| Formula | Space group | System | Theory | Remark | Result |
|---|---|---|---|---|---|
| α-cristobalite SiO2(101) with 4.9 single silanols per nm² | - | gain peak (mostly the O-H stretch of hydrogen-bonded OH bonded to Si) in the infrared difference spectrum (after less before, reacting groups only, field normal to the surface, 20 cm-1 line width) of the step O-H* + SiMe3(NC4H8) → O-SiMe2(NC4H8)* + CH4, 1.6 nm² cell | r2SCAN+rVV10 | such values missed their lab check in r2SCAN+rVV10; the product may have lower forms | wave number (harmonic) 2354 1/cm |
| periclase (magnesium oxide) | - | hydrogen–titanium complex ($\mathrm{H_{i}}$–$\mathrm{Ti_{Mg}}$), charge +1, C3v symmetry, local vibrational mode: the highest of 2, mainly a stretch of Ti-H | HSE06 at r2SCAN's lattice | - | wave number within the harmonic approximation 2174 1/cm |
| clean silicon (100) surface with p(2×2) dimer buckling | - | band of the bend of CH bonded to two C and Hf (the 5th highest in wavenumber of 6 such; 2 modes per cell) at the reacting site after the step HfCp(NMe2)3 → Hf(C5H5)(NMe2)2* + NMe2*, 1.2 nm² cell | rev-vdW-DF2 | the product may have lower forms | intensity-weighted band centre (harmonic) 906 1/cm |
| hydroxylated α-Al2O3(0001), with 15.3 bridging OH per nm² | - | band of the bend of OH bonded to two Al (the 2nd highest in wavenumber of 4 such; 2 modes per cell) at the reacting site before the step Ru(chd)(CO)3 → Ru(chd)(CO)2* + CO (chd = 1,3-cyclohexadiene), 1.4 nm² cell | r2SCAN+rVV10 | such values missed their lab check in r2SCAN+rVV10 | intensity-weighted band centre (harmonic) 920 1/cm; harmonic band position after H → D exchange 693 1/cm |
| hydroxyl-covered monoclinic ZrO$_{2}$(001) with 7.5 bridged OH groups per nm² | - | band of the O-H stretch of OH bonded to two Zr (one mode per cell) at the reacting site after the step O-H* + MoO2Cl2 → O-MoO2Cl* + HCl, 1.1 nm² cell | GGA-PBEsol | such values missed their lab check in r2SCAN+rVV10; the product may have lower forms | wave number (harmonic) 3728 1/cm |
| cubic yttrium oxide | No. 206 | fluorine–aluminum complex ($\mathrm{F_{O}}$–$\mathrm{Al_{Y}}$), charge -1, C1 symmetry, local vibrational mode: the highest of 2 | HSE06 at r2SCAN's lattice | its lab check passed, but had no case like this; the structure may be metastable in r2SCAN | wave number within the harmonic approximation 653 1/cm |
| wurtzite gallium nitride | - | vacancy–silicon complex ($\mathrm{V_{Ga}}$–$\mathrm{Si_{Ga}}$), charge -2, C1 symmetry, local vibrational mode: the highest of 6 found about its light atoms, mainly a stretch of N-Si | HSE06 at r2SCAN's lattice | the defect has a further local mode, which wasn't calculated | wave number within the harmonic approximation 953 1/cm |
| bare Mo(110) | - | band of the rock of CH3 bonded to Al and Mo (the higher in wavenumber of 2 such; one mode per cell) at the reacting site after the step AlHMe2 → AlMe2* + H*, 1.1 nm² cell | rev-vdW-DF2 | such values missed their lab check in r2SCAN+rVV10; the product may have lower forms | wave number (harmonic) 627 1/cm |
| hydroxylated (-111)-oriented monoclinic HfO$_{2}$ surface with 2.3 × 10¹⁴ terminal and 2.3 × 10¹⁴ bridging OH per cm² | - | band of the skeletal bend at CH bonded to two C (the 2nd highest in wavenumber of 3 such; one mode per cell) at the reacting site after the step OH* + aniline → NHPh* + H2O, 1.3 nm² cell | r2SCAN+rVV10 | such values missed their lab check in r2SCAN+rVV10; the product may have lower forms | wave number (harmonic) 631 1/cm; harmonic band position after H → D exchange 605 1/cm |
| a-InGaZnO$_{4}$ surface at a coverage of 6.9 OH/nm² | - | band of the Ga-O stretch of O bonded to Ga, Hf, In and Zn (mixed with the Zn-O stretch of O bonded to Ga, Hf, In and Zn; one mode per cell) at the reacting site after the step O-HfCl3* + H2O → O-HfCl2(OH)* + HCl (earlier: HfCl4 binds at O-H and loses Cl as HCl), 1.2 nm² cell | rev-vdW-DF2 | such values missed their lab check in r2SCAN+rVV10; one small patch, and a learned potential made the glass; other bonds also changed, which the equation doesn't show; the product may have lower forms | wave number (harmonic) 584 1/cm |
| zinc-blende indium phosphide | No. 216 | oxygen–beryllium complex ($\mathrm{O_{P}}$–$\mathrm{Be_{In}}$), charge 0, C3v symmetry, local vibrational mode: the 5th highest of 8, mostly of atoms other than the defect's Be and O, 2-fold degenerate, in a phonon gap | r²SCAN | its lab check passed, but had no case like this | wave number within the harmonic approximation 279 1/cm |
| zinc-blende ZnSe | F-43m | interstitial H, charge -1, C2v symmetry, local vibrational mode: the 3rd highest of 3, a bend or wag of H across its bonds to Zn and Zn | RPBE at r2SCAN's lattice | the structure may be metastable in r2SCAN | harmonic vibrational frequency (64-site supercell, single k-point) 715 1/cm |
| Ru(0001) with a (2×2) O adlayer at quarter-monolayer coverage in hcp hollows | - | gain peak (mostly the symmetric C-H stretch of CH3 bonded to O) in the infrared difference spectrum (after less before, reacting groups only, field normal to the surface, 20 cm-1 line width) of the step MeOH → OMe* + H* (MeOH dissociates at a bond to H), 1.0 nm² cell | r2SCAN+rVV10 | such values missed their lab check in r2SCAN+rVV10; the product may have lower forms | wave number (harmonic) 3007 1/cm |
| bixbyite indium oxide | - | vacancy–silicon complex ($\mathrm{V_{In}}$–$\mathrm{Si_{In}}$), charge -2, C1 symmetry, local vibrational mode: the 4th highest of 4 | r²SCAN | its lab check passed, but had no case like this | wave number within the harmonic approximation 745 1/cm; harmonic LVM frequency ω with ³⁰Si instead of ²⁸Si as the defect Si atom 740 1/cm |
| bare Ge(001) slab with the (2×1) reconstruction | - | band of the rock of AsH2 bonded to Ge (one mode per cell) at the reacting site after the step AsH3(g) → AsH2* + H* (at the two atoms of one dimer (bare Ge and bare Ge)), 2.6 nm² cell | rev-vdW-DF2 | the product may have lower forms | wave number (harmonic) 584 1/cm |
| pristine β-Ga$_{2}$O$_{3}$(010) | - | band of the symmetric Mo-O stretch of O bonded to Ga and Mo (mixed with the Ga-O stretch of O bonded to Ga and Mo; one mode per cell) at the reacting site after the step MoO2Cl2 → MoO2Cl* + Cl*, 1.4 nm² cell | r2SCAN+rVV10 | such values missed their lab check in r2SCAN+rVV10; other bonds also changed, which the equation doesn't show; the product may have lower forms | wave number (harmonic) 872 1/cm |
| w-aluminum nitride | - | nitrogen–nitrogen complex ($\mathrm{N_{i}}$–$\mathrm{N_{i}}$), charge +2, Cs symmetry, local vibrational mode: the 2nd highest of 4, shared by the defect's N and N | r²SCAN | - | wave number within the harmonic approximation 1363 1/cm; ω$_{harm}$ (¹⁴N → ¹⁵N at both defect N sites) 1327 1/cm; harmonic vibrational wavenumber after ¹⁴N → ¹⁵N isotopic substitution of one N atom 1.34 Å from the defect's N 1356 1/cm |
| clean Si0.75Ge0.25(001)-2×1 | - | band of the Si-Si stretch of SiH bonded to two Cl and Si (mixed with the symmetric Si-Cl stretch of Cl bonded to Si; motion of the slab's own bonds; one mode per cell) at the reacting site after the step SiH2Cl2(g) → SiHCl2* + H* (at the two atoms of one dimer (bare Si and bare Si)), 2.4 nm² cell | r2SCAN+rVV10 | the product may have lower forms | wave number (harmonic) 448 1/cm |
| 4H-SiC | P63mc | Be on Si's site, 4H polytype, charge -1, Cs symmetry, local vibrational mode: the 3rd highest of 3, mainly a stretch of C-Be, in a phonon gap | r²SCAN | its lab check passed, but had no case like this | wave number within the harmonic approximation 695 1/cm; harmonic vibrational frequency with carbon-13 substituted for carbon-12 at a neighbouring site 1.83 Å from the defect's beryllium atom 680 1/cm |
| NH$_{2}$/NH-terminated amorphous Si$_{3}$N$_{4}$ (4.3 NH$_{2}$/nm², 4.3 NH/nm²) | - | band of the bend of NH bonded to two Si (one mode per cell) at the reacting site before the step N-H* + SiMe3(NMe2) → N-SiMe3* + HNMe2, 1.2 nm² cell | rev-vdW-DF2 | such values missed their lab check in r2SCAN+rVV10; one small patch, and a learned potential made the glass | wave number (harmonic) 959 1/cm |
| uncovered (111) face of iridium | - | band of the symmetric Si-C stretch of CH3 bonded to Si (one mode per cell) at the reacting site after the step SiHMe3 → SiMe3* + H*, 1.0 nm² cell | GGA-PBEsol | such values missed their lab check in r2SCAN+rVV10; the product may have lower forms | wave number (harmonic) 608 1/cm |
| uncovered (110) face of tungsten | - | band of the skeletal bend at N bonded to two C and two W (mixed with the skeletal bend at W bonded to N and 10 W; the 3rd highest in wavenumber of 3 such; one mode per cell) at the reacting site after the step SiMe3(NMe2) → SiMe3* + NMe2*, 1.1 nm² cell | r2SCAN+rVV10 | such values missed their lab check in r2SCAN+rVV10; the product may have lower forms | wave number (harmonic) 316 1/cm; harmonic band position after H → D exchange 286 1/cm |
| tungstenite (tungsten disulfide) | No. 194 | nitrogen–carbon complex ($\mathrm{N_{S}}$–$\mathrm{C_{S}}$), 2H polytype, at the measured lattice, charge -1, C3v symmetry, local vibrational mode: the 3rd highest of 4, 2-fold degenerate | HSE | - | wave number within the harmonic approximation 676 1/cm |
| wurtzite zinc oxide | - | tin–aluminum complex ($\mathrm{Sn_{Zn}}$–$\mathrm{Al_{Zn}}$), charge +1, Cs symmetry, local vibrational mode: the 4th highest of 7, mostly of atoms other than the defect's Al | r²SCAN | its lab check passed, but had no case like this; the structure may be metastable in r2SCAN | wave number within the harmonic approximation 660 1/cm |